Computed values

Q: What does DD-PBE0 on HSE06 geometries give for Ta at the Hf position adjacent to N at the O position in monoclinic HfO2 (charge -1, spin 1/2, on the O site with 4 Hf at a mean 2.20 Å, about C1 symmetry, nucleus: Hf with 6 O at 2.05 to 2.26 Å and 1 N at 2.12 Å, 3.34 Å from the atom with the most spin)?
A: The net spin on the atom (in its Voronoi cell) is 0.012 electrons.